compound, symmetry, system, theory, result
Mo3ReSe8, Pmm2, -, optB88-vdW, calculated band gap 0.00 eV
HfSi, "Fm-3m, #225", -, MACE-MPA-0 (machine-learned potential), energy relative to the Pnma structure 264.3 meV/atom
Ba8As4OH2, "I4/mmm, #139", -0.5% axial strain in the [001] direction, SevenNet-0 (machine-learned potential), "energy relative to the unstrained cell 0.140 meV/atom; uniaxial stress, positive in tension -0.273 GPa"
ScInAl2N4, "Pm, #6", "under uniaxial strain of +3.6% in the [010] direction, other dimensions fixed", revPBE, calculated smallest direct gap 2.169 eV